DFT results

Mn2 Pd3 Pt3 (space group Pmmm, no. 47) by DFT (r2SCAN) → states at Fermi level with spin-orbit coupling 0.86 per eV per atom
Ga1 Ge1 Mg2 Rh4 (space group P4/mmm, no. 123) by DFT (r2SCAN) → volume 14 Å³/atom
Sc3PS2 (space group P-3m1) by DFT (r2SCAN) → mean interband ε2 from 800 to 2500 nm 1.3
F6 K2 Ni1 Tl1 (space group R-3, no. 148) by hybrid DFT (HSE06) → theoretical least direct gap 2.56 eV, theoretical band gap with spin-orbit coupling 1.91 eV
Ca1 Cu1 Si3 Sr1 (space group Fmmm, no. 69) by DFT (r2SCAN) → interband ε2 (3 eV) 13, interband ε2 (5 eV) 7.0
Cr1 Ir1 Ni1 Rh1 (space group Pmm2, no. 25) by DFT (r2SCAN) → states at the Fermi level 0.95 per eV per atom
Be2 Ce1 Pt3 (space group P6/mmm, no. 191) by DFT (r2SCAN) → states at the Fermi level per eV per atom of its element (Ce 5d) 0.30, states at the Fermi level per eV per atom of its element (Ce 4f) 0.90, states at the Fermi level per eV per atom of its element (Pt 5d) 0.16
Mn1 P2 V1 (space group Pmc21, no. 26) by DFT (r2SCAN) → plasma frequency 1.38 eV, rms Fermi velocity 1.38 ×10⁵ m/s, resistivity times mean free path 38.4 ×10⁻¹⁶ Ω m², lowest plasma frequency 1.06 eV, highest plasma frequency 1.62 eV, resistivity times mean free path along best axis 28.2 ×10⁻¹⁶ Ω m²